Simulation summary

trigonal Hf₂WSi₃C₆ (space group P3m1, #156) by PET-OMat-S (machine-learned potential) (remark: without LO-TO splitting) → highest optical phonon frequency at Γ 812 1/cm
AsCl3 (space group R-3) by LDA (remark: without LO-TO splitting) → highest optical phonon frequency at Γ 324 1/cm
trigonal Ba₃MgTa₂S₉ (space group P3̄m1, #164) by MACE-MPA-0 (machine-learned potential) (remark: without LO-TO splitting) → highest optical phonon frequency at Γ 417 1/cm
monoclinic K₄LiCuAsBi (space group Cm, #8) by PET-OMAD-S (machine-learned potential) (remark: without LO-TO splitting) → highest optical phonon frequency at Γ 439 1/cm